DFT results

HfTiW in Imma was studied in r2SCAN, where its mean atomic volume equals 18.2 A^3/atom.